Task: estimate the B3LYP-D4/C-PCM with no outer waters result for GeCl₂(OH)⁻ (aq) (trigonal-pyramidal geometry, singlet state).
Answer: O-H bond length of the most positive H 0.971 Å, zero-point energy 37.3 kJ/mol and coordination number of Ge 3

Q: What does HSE06-D3//r2SCAN+rVV10 give for adsorbed CF₂ on Si(111):F with every surface Si site bearing one F (molecular adsorption, coverage 0.87 nm⁻²) (remark: not checked against measurements; an idealized termination; at best metastable, as a reacted form is lower in r2SCAN+rVV10)?
A: The adsorption energy (negative if bound) is -0.11 eV.

Q: What does HSE06-D3(BJ)//r2SCAN+rVV10 give for the ligand transfer F* + SiHCl(CH3)2 → H* + SiFCl(CH3)2, which hands H to a top Ga atom (originally bonded to 3 F and 2 O) on F-terminated β-Ga₂O₃(010) (11.6 F/nm²) (1.37 nm² slab cell) (remark: r2SCAN+rVV10 missed its lab check on barriers; a more strongly bound state lies off this path; the surface is metastable, as it has a lower form)?
A: The overall barrier (largest rise from any state to a later one, desorption included) is 0.93 eV.

Q: What does r2SCAN+rVV10 on rev-vdW-DF2 geometries give for an ordered monolayer of the silanetriol C8H20O3Si (O-H* + R-Si(OH)3 → O-Si(OH)2R* + H2O, R = octyl) on hydroxylated rutile SnO2(110), with 4.7 terminal OH and 4.7 bridging OH per nm² (remark: this kind of calculation missed its lab check; sensitive to the slab's thickness; the silanes aren't cross-linked)?
A: The packing density with the lowest energy per molecule (out of 3.11 and 4.66) is 3.11 molecules/nm².

Q: What does HSE06-D3(BJ)//r2SCAN+rVV10 with a CCSD(T) cluster correction give for the etch step (*O)3Si(NH2) + HCl(g) → (*O)2SiCl(NH2) + *OH (HCl breaking the Si-O back bond) on NH₂-terminated α-cristobalite SiO₂(101) at 4.9 NH₂ nm⁻² (A_cell = 1.63 nm²) (remark: not checked against measurements; a proton is already shared or passed in the adsorbed state; the surface is metastable, as it has a lower form)?
A: The adsorption energy before reaction (negative if bound) is -0.59 eV.

Q: What does r2SCAN meta-GGA give for an In atom (bonded to 4 O and 2 H; to 5 O without the defect; 1.94 Å from the defect) at an O vacancy holding two H (charge 0; as two H on metals; the missing O was bonded to 3 In and 1 Ga; nearest metals In at 1.9 Å, In at 2.1 Å, Ga at 2.4 Å, In at 2.5 Å and In at 3.9 Å) in a-InGaO (In:Ga = 1:1) (remark: such values missed their lab check, which had only other elements; a learned potential made the glass)?
A: The quadrupole coupling C_Q of ¹¹⁵In is -240 MHz and the field-gradient asymmetry η is 0.72.

Q: What does r2SCAN+rVV10//rev-vdW-DF2 give for CH₂CH(ads) → C₂H₂(ads) + H(ads) on Al/Cu-terminated θ-CuAl₂(101) (remark: not checked against measurements)?
A: The reaction energy (each species adsorbed separately) is 0.14 eV.

Q: What does rev-vdW-DF2 give for adsorbed CH₃C(O)CC(CH₃)O on Mo(110) with preadsorbed O at 11.4 atoms/nm² (slab cell with a surface area of 1.75 nm²) (remark: the layer has a lower arrangement that the search missed)?
A: The net Bader charge on the adsorbate is -0.89 e, the work function change on adsorption is -0.75 eV and the highest harmonic wavenumber of the adsorbate is 3071 cm-1.

Q: What does RPBE on r2SCAN geometries give for In migration by the vacancy mechanism in NbAl3 (I4/mmm) (on Al's site, paired with a vacancy of Al) (remark: not checked against measurements)?
A: The solute-vacancy binding energy (positive if they attract) is 0.16 eV.

Q: What does LAK on r2SCAN geometries give for an O atom (bonded to 2 In and 1 Ga; 3.52 Å from the defect) at an O vacancy holding two H (charge +2; as one H on metal and a hydroxyl; the missing O was bonded to 2 In and 2 Ga; nearest metals Ga at 1.8 Å, In at 2.4 Å, Ga at 2.4 Å, In at 2.4 Å and Ga at 3.4 Å) in a-InGaO (In:Ga = 3:1) (remark: such values missed their lab check; a learned potential made the glass)?
A: The quadrupole coupling C_Q of ¹⁷O is 5.06 MHz.

Task: estimate the PBEsol at r2SCAN's lattice result for N on O's site next to Si on Al's site in rhombohedral LaAlO3 (R-3c) (charge +1, C1 symmetry, atom: the defect's N, with 1 Si, 1 Al and 3 La as neighbours).
Answer: single-atom (Einstein) wavenumber (stiffest axis, with all other atoms held) 647 cm-1

Q: What does RPBE give for a complex of an O dopant on a N site and a B-site vacancy in h-boron nitride (C_2v configuration in charge state 0, lattice parameters fixed to experiment)?
A: The mean distance from O to 2 B neighbours (for the defect's O) is 1.394 Å.

Task: estimate the r2SCAN+rVV10 result for the reaction PH2* → PH* + H* (decomposition of an adsorbed fragment; the group's H moves to a surface As atom that is three or more bonds from its site) at two bonded surface atoms (In-PH2 and As-H) on otherwise clean InAs(110) (1.57 nm² cell) (remark: not checked against measurements; the surface rearranged as it relaxed).
Answer: reaction energy 1.18 eV

Q: What does DFT-LDA give for an antiparallel bilayer of H-WTe2 on ZrS2 in AbC BaB stacking (stacking sequence read from the bottom up, capital letters denote anions, lattice-matched by strain) (remark: not checked against measurements; rough, as the gap is nearly or fully closed; a negative gap means that bands overlap)?
A: The calculated band gap is -0.2 eV.

Q: What does PBEsol on r2SCAN geometries give for the recoil ejection of Al(NH2) from the surface of AlN(0001) with every top Al capped, three quarters by NH₂ and one quarter by NH₃ (COM kick to Al(NH₂) along the outward normal, 3 Al-N bonds to slab, group's Al at depth 2.42 Å from topmost atom, A_cell = 1.00 nm², T = 0 K) (remark: not checked against measurements)?
A: The frozen-atom removal energy (to take neutral Al(NH2) far away with every atom frozen) is 9.66 eV.

Task: estimate the LAK on r2SCAN geometries result for an In atom (bonded to 5 O; to 6 O without the defect; 2.46 Å from the defect) at an O vacancy holding one H (charge +1; as H on metal; the missing O was bonded to 1 In, 1 Ga and 2 Zn; nearest metals Ga at 1.9 Å, Zn at 2.3 Å, In at 2.5 Å, Zn at 2.6 Å and Ga at 3.2 Å) in a-InGaZnO (In:Ga:Zn = 3:2:1) (remark: such values missed their lab check, which had only other elements; a learned potential made the glass; includes a lasting rearrangement of the glass; the sign means little, as η is near 1).
Answer: quadrupole coupling C_Q of ¹¹⁵In 144 MHz

Task: estimate the r2SCAN meta-GGA result for vacancy-mediated Zn diffusion on the Y sublattice in C-type yttria (path: the lowest for long-range travel, charge -4) (remark: the pair may not be bound; a rival form or path lies close; it may have changed its form; not checked against measurements).
Answer: migration barrier at a hydrostatic volume change of -1.5% 2.307 eV

Task: estimate the r2SCAN + T-matrix result for a Na dopant on a Zn site in ZnInGaO₄ (indium gallium zinc oxide) (R3m, no. 160) (ordered approximant, net defect charge -1 e) (remark: not checked against measurements; the defect's scattering is probably a little low; a charged defect's resonance can depend on the cell's size; the change in the bonds probably reaches beyond the atoms calculated; the real, disordered material conducts heat much less well).
Answer: lowest resonant phonon-scattering frequency (sharp or broad, from the scattering phase shifts) 4.9 THz

Q: What does r2SCAN with HSE06 band edges give for a Ru dopant on an Al site in GaAl₃P₄ (P-43m, no. 215) (ordered alloy, chemical potentials referenced to the elemental phases) (remark: not checked against measurements)?
A: The formation energy with Fermi level in mid gap is 2.60 eV and the most stable charge with Fermi level in mid gap is 1 e.

Q: What does HSE06 hybrid DFT give for a complex of a B dopant on a Ga site and a Fe dopant on a Ga site in hexagonal gallium(III) nitride (total magnetic moment 4 μB for q = +1 and 5 μB for q = 0) (remark: may be a broken-symmetry spin state)?
A: The transition level above valence band (+1/0) is 0.25 eV and the transition level below conduction band (+1/0) is 2.96 eV.

Q: What does PW6B95-D3(BJ)//ωB97X-D3(BJ) give for the gas-phase protolysis Ru(EtCp)(dmpd) + HCOOH → Ru(HCOO)(dmpd) + EtCpH (EtCpH: 1-ethylcyclopentadiene, dmpd: 2,4-dimethylpentadienyl) (remark: the same calculation in ωB97M-V missed its lab check on transition metals' reaction enthalpies)?
A: The reaction enthalpy at 298 K is 152.3 kJ/mol.

Task: estimate the harmonic transition-state theory on r2SCAN+rVV10//rev-vdW-DF2 result for the reaction Ru(cymene)(chd)* → Ru(cymene)* + chd* on Ru(10-15) precovered with 5.9 O per nm² (1.69 nm² cell, chd: 1,3-cyclohexadiene, cymene: p-cymene) (remark: the same calculation in rev-vdW-DF2 missed its lab check on clean surfaces' barriers; the layer rearranges into a higher form than its reference, and a lower one may exist; an adsorbate's ring lies on the surface, and has nearly left its metal; an adsorbed state may be short-lived; it may split as it lands; the barrier may be far too high, as the path may not begin at the reactant's lowest pose; the search may have missed a lower arrangement of the layer; may be too fast, as any rise to the separated fragments isn't counted).
Answer: log10 of the forward rate constant in s⁻¹ (200 °C) 5.5, log10 of the forward rate constant in s⁻¹ (300 °C) 6.9 and log10 of the forward rate constant in s⁻¹ (400 °C) 7.9

Task: estimate the B3LYP-D4/C-PCM result for the aqueous cleavage of the Si-Ge bond of Si(OH)3-GeH3 (a cluster model of SiGe) by water (helped by H3PO4) (3 further explicit waters, etchant at 1 mol/L, associative path) (remark: this method missed its lab check; ωB97M-V's barriers for Ge and SiGe are far above those from measured etch rates).
Answer: Gibbs energy rise at 25 °C (between the two points that set ωB97M-V's barrier) 93.2 kJ/mol

Q: What does r2SCAN meta-GGA give for Al at the Σ5 (310)/[001] symmetric tilt GB in body-centred cubic W (solute concentration at the boundary of 1 atom/0.79 nm²) (remark: this method missed its lab check)?
A: The segregation energy from a substitutional site in bulk W (negative if bound) (most stable site) is -0.42 eV.